Calculated properties

formula; symmetry; theory; result
trigonal HfNb₃Si₂C₆; P3m1; DFT-HSE06; "stiffness matrix element C33 342.9 GPa; stiffness matrix element C44 50.72 GPa; ν_VRH 0.324; longitudinal wave velocity of the polycrystalline aggregate 7.004 km s⁻¹; v_t (polycrystal) 3.574 km s⁻¹; Debye temperature Θ_D from the average sound velocity 506.1 K"
cubic CaYRh₂; Fm3̄m; DFT-r2SCAN; "volumetric mass density 7.090 g/cm³; mean nearest-neighbor separation 2.942 Å; lattice parameter a 6.794 Å; ⟨d_NN⟩ (Rh site, 8-fold coordination) 2.942 Å"